Computed values

1. polar orthorhombic (Pca21) Hf0.5Zr0.5O2 with V on 12.5% of the cation sites and compensating vacancies on 3.12% of the cation sites, stress-free, one quasi-random Zr14Hf13V4O64 cell: PBEsol (remark: not checked against measurements) lattice parameter a 5.298 Å, b-axis length 4.988 Å, lattice parameter c 5.050 Å
2. first intermediate in the aqueous cleavage of the In-O bond of In(OH)2(H2O)-OSn(OH)3 (a cluster model of an oxide of In, Ga, Zn or Sn, such as IGZO or ITO) by HF2⁻, 3 further explicit waters, etchant at 1 mol/L, a path on which the metal first binds the new group; at this point: with the bond whole and a new group other than water on the metal: ωB97M-V/SMD//B3LYP-D4 WBI(In–O_leaving) 0.33, IAO partial charge of the central In 1.58 e, partial charge on the leaving oxygen from intrinsic atomic orbital analysis -0.88 e, In-F Wiberg bond order (new bond) 0.42
3. α-cristobalite SiO2(101) with 4.9 single silanols per nm², reaction O-H* + Si(nPr)Cl3 → O-Si(nPr)Cl2* + HCl (first ligand exchange), 1.63 nm² cell: ωB97M-V//r2SCAN+rVV10 (remark: not checked against measurements) adsorption energy before reaction (negative if bound) -0.65 eV, E(separated products) − E(separated reactants) -0.53 eV, best-site reaction energy including product desorption, from separated reactants to separated products (best of the sites found) -0.70 eV, pre-desorption reaction energy, from separated reactants to adsorbed products -0.99 eV, E_des of the gaseous product 0.46 eV
4. 4H-SiC(000-1), otherwise H-terminated, reaction NH3(g) → NH2* + H* (dissociative adsorption) at two neighbouring top atoms (bare C and bare C), 0.98 nm² cell: ωB97M-V//r2SCAN+rVV10 (remark: r2SCAN+rVV10 missed its lab check on barriers; a spin crossing wasn't calculated) transition-state energy relative to the adsorbed state 0.11 eV, apparent barrier referenced to separated reactants -1.27 eV, barrier for the reverse reaction 2.12 eV
5. CHCHC adsorbed on Rh(111) with a precoverage of 2.0 CN nm⁻², 1.01 nm² cell: r2SCAN+rVV10//rev-vdW-DF2 (remark: the same calculation in rev-vdW-DF2 missed its lab check on clean surfaces; the slab's lower magnetic state isn't used) E_form using CH4 gas and H2 gas as references 3.34 eV, ΔE_ads relative to the clean surface (positive = weaker adsorption) 0.01 eV
6. excess La atom in non-crystalline Al2SiO5, charge +3, mean over cells: r2SCAN (remark: a learned potential made the glass) Bader charge of La in the initial-state minimum before the hop 2.25 e, total magnetisation at the starting point of the migration path 0 μ_B, shortest interatomic distance to La in the initial state of migration 2.37 Å, initial-state strain energy of the glass matrix for migration 3.79 eV
7. amorphous InGaZnO4 of low density (5.53 g/cm³), O atom (bonded to 1 In and 2 Ga; 2.97 Å from the defect) at an O vacancy holding one H (charge -1; as H on metal; the missing O was bonded to 1 Ga and 2 Zn; nearest metals Ga at 1.8 Å, Zn at 2.1 Å, Zn at 2.6 Å, In at 2.9 Å and Ga at 3.1 Å): r2SCAN (remark: not checked against measurements; a learned potential made the glass; the structure isn't a minimum in HSE06; it may ionize in a larger cell; metals trap two of the electrons, and in HSE06 such forms are almost never as stable as charge +1; includes a lasting rearrangement of the glass; without the cell's charged background, about 0.2 eV higher per unit of positive charge; with the core hole its sign may differ) ΔEB(O 1s, initial state) with respect to the pristine-film O average 0.47 eV, initial-state ΔBE(O 1s) vs. the same atom without the defect 0.00 eV
8. hexagonal Ru (space group P63/mmc), solute element Si at the (0001)-oriented free surface, unreconstructed, with the A step (close-packed, with a square microfacet), on the vicinal (01-19) surface with terraces 10.5 Å wide on average, between A and B steps in turn, one Si per 8.1 Å of step, with Si attached to the step as an adatom: PBEsol (remark: converged only to about 0.04 eV) ΔΦ relative to the clean surface 0.04 eV